Within r2SCAN with HSE06 band edges, CdSe(0001) contacted by CoAl (remark: this method failed a lab check: a barrier's change between two contacts on one III–V crystal; this method failed a lab check: a barrier's change between two nitrides or other such compounds on Si or Ge) is found to have an E_c − E_F at the interface of 0.03 eV and an E_F − E_v at the interface of 1.38 eV.
Within r2SCAN with HSE06 band edges, Rh2Ge on Ge(111) is found to have an E_c − E_F at the interface of 0.65 eV and an E_F − E_v at the interface of 0.00 eV.